compound	space group	system	functional	remark	result	experimental value
Ge3Si2C	I-4m2	at 5 GPa	N12-SX	doubtful	calculated smallest direct gap 0.276 eV	-
Fr2NbSeI5	I4mm	on the lattice of Fr2NbSeBr5	revM06	-	calculated smallest direct gap 2.983 eV	-
Cs$_2$KZrOCl$_5$	I4mm	-	HSE06 hybrid DFT	-	calculated smallest direct gap 5.075 eV	-
zinc blende magnesium selenide	-	-0.8% isotropic strain within the (001) plane	vdW-DF-C09	-	calculated smallest direct gap 2.746 eV	unstrained MgSe (zincblende, F-43m): band gap 4.0 eV
pyrochlore cadmium pyrotantalate	-	-	HSE06 hybrid DFT	-	calculated smallest direct gap 4.088 eV	-
Cs$_3$OI	Pm-3m	-	HISS+SOC	-	calculated smallest direct gap 2.086 eV; directional harmonic mean hole mass ⟨1/m$_h$*⟩⁻¹ 0.964 m_e	-
Ga3PAs2	P3m1	+0.5% uniaxial strain along [0001]	HSE06 hybrid DFT	-	calculated smallest direct gap 1.689 eV	-
NaLiZnO$_2$	P3m1	-	GGA-PBEsol	-	calculated smallest direct gap 1.626 eV	-